ScRh2Pt2In3 (Cm, #8) by PET-OMat-S (machine-learned potential) -> energy of mixing ΔE_mix (reference states: ScRh4In3 and ScPt4In3, both in space group R-3m) 5.499 meV per atom